Crystal; Space group; Method; Result
CdMnIn4Se8; P-4, no. 81; r²SCAN+rVV10; "mh* (ab plane) 2.0 m_0; hole eff. mass (c direction) 2.1 m_0"
KLiZrS3; P2_1/m, no. 11; r2SCAN; "mh* along [101] 0.52 m_0; hole mass along the b-axis 1.5 m_0"
Rb2AuNpO6; I4/mmm, no. 139; r2SCAN; mh* (ab plane) 0.81 m_0
Li3Er2BiS6; C2/m, no. 12; r2SCAN; "effective mass of holes in the a direction 0.66 m_0; hole mass along the b-axis 1.2 m_0; mh* (⊥ ab plane) 1.8 m_0"